| Compound | Space group | Method | Magnetic moment per atom [μB/atom] |
|---|---|---|---|
| TiMnCo2Ir2Al2 | P-4m2 | DFT (r2SCAN) | 0.63 |